monoclinic ScSb$_{3}$Se$_{4}$Te$_{2}$ (Pm, No. 6)
functional: HSE06+D3
mean nearest-neighbour (NN) distance of tellurium for a coordination number of 3: 2.928 Å